| formula | symmetry | case | functional | remark | result |
|---|---|---|---|---|---|
| Ta4N3 | I4/mmm, tetragonal | solute Ru atoms, an ordered alloy, rich limits set by the pure elements or spontaneous vacancies, ignoring other compounds | PBEsol on r²SCAN geometries | not checked against measurements; this route is in doubt | equilibrium activation energy for diffusion by the interstitial mechanism, relative to its most stable site (Ta-rich limit) 6.85 eV; equilibrium activation energy for diffusion by the interstitial mechanism, relative to its most stable site (N-rich limit) 7.85 eV |
| 4H-SiC | P63mc | Pb on Si's site, 4H polytype, hexagonal (h) Si site, neutral, averaged over directions | r²SCAN + T-matrix and Boltzmann transport | this method missed its lab check; rough, as it's largely extrapolated to long waves | lattice thermal conductivity κL (300 K, 1e21 defects/cm³) 38.2 W/m-K |
| gaseous TiF(NH3) | - | name: amminefluorotitanium | ωB97M-V without VV10//ωB97X-D3(BJ) | a ground state's spin is unsure | electric dipole moment 7.51 D |
| bilayer of WSSe (Se-W-S from the bottom) on MoSSe (S-Mo-Se from the bottom) in AbA AcA stacking | - | sites lettered from the bottom, anions in capitals, strained to a common lattice | HSE06-D3(BJ) on r²SCAN+rVV10 geometries | not checked against measurements | potential step (top vacuum minus bottom vacuum) 46.7 mV |
| methylated a-SiO2 (SiOCH model) with 2.8 Si-CH3 and 1.4 OH per nm² | - | reaction O-H* + SiMe3(NHSiMe3) → O-SiMe3* + SiMe3(NH2) (SiMe3(NHSiMe3) = hexamethyldisilazane), 1.45 nm² cell, gas at 10 Pa | transition-state theory on ωB97M-V//r²SCAN+rVV10 | r2SCAN+rVV10 missed its lab check on sticking probabilities; one patch of a glass that a learned potential made; the slab may have a lower form | log10(net TOF / s⁻¹) at 150 °C, without competing reactions -1.8; log10(net TOF / s⁻¹) at 250 °C, without competing reactions -2.1; log10(net TOF / s⁻¹) at 350 °C, without competing reactions -2.3; log10(net TOF / s⁻¹) at 450 °C, without competing reactions -2.4 |
| bare TiN(100) surface | - | reaction RuO4 → RuO3* + O* at a full inhibitor layer of acetylacetone (enol) (bound by Hacac → C5H7O2* + ½ H2; 3.4 per nm²), less one molecule per cell,, 1.78 nm² cell | r²SCAN+rVV10 | not checked against measurements; from a constrained structure, not a true saddle; its electronic state is in doubt; other bonds change too | saddle-point energy relative to the isolated reactants -6.99 eV; change in transition-state energy on inhibition, inhibited minus uninhibited, most favourable site on each surface -0.01 eV |
| gas-phase reaction NiF2 + SiH4 → NiHF + SiH3F | - | - | CCSD(T)//PBE0-D3(BJ) | not checked against measurements; the program warned about an electronic state; a large T1 diagnostic | heat of reaction at 298 K (ΔH, negative if exothermic) -40.0 kJ/mol |
| Ta2O5 (amorphous) contacted on both sides by TiN(001) | - | O atom (bonded to 1 Ta at 1.85 Å and 1 Ti at 1.93 Å with an angle of 107°; 2.0 Å into the amorphous Ta2O5 from the electrode's outer plane) in a stack | LAK ΔSCF on r²SCAN geometries | atoms' shifts narrowly missed their lab check; one small model of the interface; the shift's zero is unsure by a few tenths of an eV | core-level shift (CLS) of O 1s from its mean binding energy in amorphous Ta2O5 between 3 and 5.5 Å from the metal -1.01 eV |
| ordered In0.75Al0.25As | P-43m, cubic | Sb substitutional on Al, an ordered alloy | DD-RSH-CAM | - | most positive thermodynamically stable charge state 2 e; lowest value of q among the stable charge states 0.00 e |
| the gas-phase dissociative electron attachment e⁻ + ZnMe(dmp) → ZnMe⁻ + dmp | - | dmp: 3-dimethylaminopropyl | ωB97M-V//ωB97X-D3(BJ) | not checked against measurements | thermochemical onset at 0 K 2.53 eV |
| 2H-molybdenum disulfide | - | Cr substitutional on Mo, with the pure elements as reservoirs | rev-vdW-DF2 with HSE06 band edges | not checked against measurements | defect formation energy at mid-gap 0.71 eV; energetically most favorable charge state, Fermi level halfway between VBM and CBM 0.00 e |
| c-indium oxide | - | Be substitutional on In, C2-symmetric In site, charge -1, Be relaxed off the site | GGA-PBEsol | - | beryllium–oxygen separation for the 4th closest O in the combined coordination environment of Be and its unrelaxed site 2.86 Å; k_stretch(Be–O) for the 4th closest O to Be among those adjacent to it or to its initial site -1.1 eV/Å²; beryllium–oxygen separation for the 5th closest O in the combined coordination environment of Be and its unrelaxed site 2.92 Å; k_stretch(Be–O) for the 5th closest O to Be among those adjacent to it or to its initial site -1.0 eV/Å²; beryllium–oxygen separation for the 6th closest O in the combined coordination environment of Be and its unrelaxed site 3.12 Å; k_stretch(Be–O) for the 6th closest O to Be among those adjacent to it or to its initial site -1.0 eV/Å² |
| the first transition state in the aqueous cleavage of the Si-O bond of Si(OH)F2-OSi(OH)3 (a cluster model of SiO2) by HF2⁻ | - | 3 further explicit waters, etchant at 1 mol/L, associative path; at this point: Si-F forms and H transfer | B3LYP-D4/C-PCM | - | r(Si–O_leaving) 1.605 Å; magnitude of the imaginary frequency ν‡ 209 cm⁻¹; internuclear distance of the nascent Si–F bond 2.230 Å; bond angle between the attacking and departing groups 84 ° |
| m-hafnium oxide | - | Te substitutional on O, on the O site with 3 Hf neighbours at a mean 2.08 Å, net spin 0 μB at charge +2 and 1 μB at charge +1 | HISS | it has rearranged away from the named sites; one charge is never the lowest (negative U); such values missed their lab check | vertical luminescence energy for conduction-band electron capture, initial defect charge +2 0.98 eV; vertical optical ionization energy, electron to the conduction band, initial charge state +1 4.72 eV |
| nitrogen substituting for oxygen in amorphous indium zinc oxide with In:Zn = 1:1 | - | at an O site originally bonded to Zn at 1.96 Å, In at 2.09 Å, In at 2.14 Å, Zn at 2.22 Å | HSE06 (relaxed in HSE06) | a learned potential made the glass; not checked against measurements, and a related check on crystals missed; one site in one model | acceptor level (0/-1) below Ec 0.24 eV; acceptor ionization energy (0/-1) 1.88 eV |
| amorphous oxide with a metal composition of In:Ga:Zn = 1:1:4 | - | O atom (bonded to 2 Ga and 1 Zn; 3.71 Å from the defect) at an O vacancy (charge +2; the missing O was bonded to 2 In, 1 Ga and 1 Zn; nearest metals In at 1.9 Å, Zn at 2.0 Å, Ga at 2.4 Å, In at 2.6 Å and Zn at 3.2 Å) | r²SCAN | not checked against measurements; a learned potential made the glass; without the cell's charged background, about 0.2 eV higher per unit of positive charge; with the core hole its sign may differ | O 1s XPS binding energy shift (initial-state approximation) referenced to the mean of all O sites in the defect-free film 0.33 eV; initial-state chemical shift of the O 1s XPS binding energy from the same atom's defect-free value -0.20 eV |
| SrTiO3 with the perovskite structure | - | (111) film clamped to the lattice of SrMoO3, space group Cc, pseudocubic axes a ≤ b ≤ c | r²SCAN+rVV10 | not checked against measurements; functionals give different space groups | lattice constant a 3.928 Å; b 3.930 Å; c 3.930 Å; volume per f.u. 60.64 Å3; average M–X–M angle between connected octahedra 172.4 °; largest departure of a unit-cell angle from 90° 0.9 ° |
| Ge-site-doped SiGe (F-43m) with 8.7×10²⁰ Al atoms per cm³ (3.7% of that sublattice) | - | ordered alloy, periodic array of neutral dopants, at the undoped r2SCAN lattice | r²SCAN | not checked against measurements | average linear lattice expansion if the cell were free to relax 0.104 %; solute lattice expansion coefficient (linear strain per solute number density) 1.20 Å3; calculated energy gap change attributable purely to doping-induced lattice strain 0.005 eV |
| La/Al co-substituted Sr4Ti3O10 (Ruddlesden-Popper phase, 1 La replacing Sr and 1 Al replacing Ti in 2 f.u.) | - | lowest arrangement found, stress-free, space group C2, the ideal Ruddlesden-Popper cell's axes a ≤ b | r²SCAN+rVV10 | not checked against measurements; the soft mode is very sensitive to the pseudopotentials; includes local shifts around the defects | polarization estimated from nominal ionic charges 0.8 μC/cm² |
| BOC(CF3)(CHC(CF3)(O))* on Rh(211) | - | - | rev-vdW-DF2 | this method missed its lab check | ΔE_form against gas-phase BH3, H2O, CH4, HF and H2 5.28 eV |
| Co_Se defect in a free-standing 2H-MoSe2 monolayer | - | - | r²SCAN+rVV10 | not checked against measurements | formation energy when neutral (from hcp Co and solid Se) 3.90 eV |
| intermediate in the aqueous cleavage of the Ga-P bond of Ga(OH)2(H2O)-PH2 (a cluster model of GaP) by water | - | 4 further explicit waters, in pure water, hydrolysis; at this point: with the bond whole and no new group other than water on the metal | ωB97M-V/SMD//B3LYP-D4 | - | Wiberg bond index of the Ga–P bond to the leaving group 0.43; central Ga atomic charge (IAO) 1.21 e; IAO charge q(P) of the leaving atom 0.23 e |
| dissociative attachment of a free electron to SnF2I (gas phase, products SnFI⁻ and F) | - | - | r²SCAN-D4//ωB97X-D3(BJ) | not checked against measurements | thermochemical onset at 0 K 1.54 eV |
| O vacancy close to the SiO2/GaN interface for the two polar orientations of GaN | - | 1.2 Å into the amorphous SiO2 from interface 1, the Ga face, (0001), of GaN against SiO2, at a site bonded to 1 Ga + 1 Si | TASK | one site in one model; the same calculation in HSE06 missed its lab check | effective Hubbard correlation energy U of the defect at charge +1 -0.54 eV |